compound, symmetry, functional, V/N [Å3/atom]
tetragonal zinc indium tin nitride (ZnIn2SnN4), No. 82, DFT (PBEsol), 14.4
tetragonal At2 Cs2 Na2 O1, No. 139, SG4, 36.8
K2CuF2Br2, C2/m, DFT (r2SCAN), 22.5
monoclinic calcium thallium indium bromide (CaTlInBr4), No. 8, hybrid DFT (HSE06), 37.4